First-principles data

When a nearest-neighbor C_O–Va_O pair in β-Ga2O3 (charge -2, at a 4-fold site of O and a 3-fold site of O, C1 symmetry) is calculated with RPBE at r²SCAN's lattice, the average C–Ga bond length over 2 bonds to the defect C is 1.896 Å.